We ran the study of a defect (r2SCAN, against HSE06's band edges) on interstitial N in ZnSiO3 in Ibam and found that its defect formation energy E_f (EF at midgap, most favorable chemical potentials) is 4.98 eV and its interstitial formation energy at mid-gap (elemental reference) is 3.95 eV. We ran the study of a defect (r2SCAN, against HSE06's band edges, with one trapped carrier's self-interaction removed) on the Mg_i defect in gamma-magnesium orthogermanate and found that its defect formation energy E_f (EF at midgap, most favorable chemical potentials) is 3.55 eV and its interstitial formation energy at mid-gap (elemental reference) is 0.64 eV. When the Be_i defect in Mg2SrO3 in Immm, no. 71 is calculated with the study of a defect (r2SCAN, against HSE06's band edges), the defect formation energy E_f (EF at midgap, most favorable chemical potentials) is 0.56 eV and the interstitial formation energy at mid-gap (elemental reference) is 0.41 eV. We ran the study of a defect (r2SCAN, against HSE06's band edges, with one trapped carrier's self-interaction removed) on Sc on Ti's site in tetragonal BaTiO3 in P4mm and found that its defect formation energy E_f (EF at midgap, most favorable chemical potentials) is -0.26 eV and its mid-gap defect formation energy minimised over sites and allowed chemical potentials is -0.26 eV. When interstitial Cu in delta′-SrSiO3 in P21/c is calculated with the study of a defect (r2SCAN, against HSE06's band edges), the defect formation energy E_f (EF at midgap, most favorable chemical potentials) is 2.52 eV and the interstitial formation energy at mid-gap (elemental reference) is 2.52 eV. We ran the study of a defect (r2SCAN, against HSE06's band edges) on the Ta_Mo defect in ordered W0.5Mo0.5O3 in Amm2, no. 38 and found that its defect formation energy E_f (EF at midgap, most favorable chemical potentials) is 1.49 eV. When the Zn_i defect in silver tetrathioarsenate in Pmn2_1, no. 31 is calculated with the study of a defect (r2SCAN, against HSE06's band edges), the defect formation energy E_f (EF at midgap, most favorable chemical potentials) is 2.02 eV and the interstitial formation energy at mid-gap (elemental reference) is 0.08 eV. When the Si_P defect in ordered In0.5Al0.5P in P-4m2, no. 115 is calculated with the study of a defect (r2SCAN, against HSE06's band edges), the defect formation energy E_f (EF at midgap, most favorable chemical potentials) is 1.23 eV. When the Co_i defect in monoclinic MoY2O6 is calculated with the study of a defect (r2SCAN, against HSE06's band edges), the defect formation energy E_f (EF at midgap, most favorable chemical potentials) is 0.35 eV and the interstitial formation energy at mid-gap (elemental reference) is 0.35 eV. We ran the study of a defect (r2SCAN+rVV10, against HSE06's band edges) on the O_i defect in ordered Sn0.125Ge0.875Te in R3m, no. 160 and found that its defect formation energy E_f (EF at midgap, most favorable chemical potentials) is 1.37 eV and its interstitial formation energy at mid-gap (elemental reference) is -1.46 eV. We ran the study of a defect (r2SCAN, against HSE06's band edges, with one trapped carrier's self-interaction removed) on the Mg_In defect in In4GeS4 in Pa-3, no. 205 and found that its defect formation energy E_f (EF at midgap, most favorable chemical potentials) is 1.58 eV. When the Ni_i defect in BiSbTe3 in R3m, no. 160 is calculated with the study of a defect (r2SCAN+rVV10, against HSE06's band edges), the defect formation energy E_f (EF at midgap, most favorable chemical potentials) is 1.24 eV and the interstitial formation energy at mid-gap (elemental reference) is 0.74 eV. We ran the study of a defect (r2SCAN+rVV10, against HSE06's band edges, with one trapped carrier's self-interaction removed) on the K_Pb defect in PtPbBr6 in C2/c, no. 15 and found that its defect formation energy E_f (EF at midgap, most favorable chemical potentials) is 0.75 eV. When the Zn_i defect in Ti4Sr3BaO12 in I4mm, no. 107 is calculated with the study of a defect (r2SCAN, against HSE06's band edges), the defect formation energy E_f (EF at midgap, most favorable chemical potentials) is 1.70 eV and the interstitial formation energy at mid-gap (elemental reference) is 1.70 eV. When the As_Ge defect in GeAs4Se7 in P-3m1, no. 164 is calculated with the study of a defect (r2SCAN+rVV10, against HSE06's band edges), the defect formation energy E_f (EF at midgap, most favorable chemical potentials) is 0.04 eV. We ran the study of a defect (r2SCAN, against HSE06's band edges) on the Pd_Te defect in PdSrTeO6 in P312, no. 149 and found that its defect formation energy E_f (EF at midgap, most favorable chemical potentials) is 3.41 eV.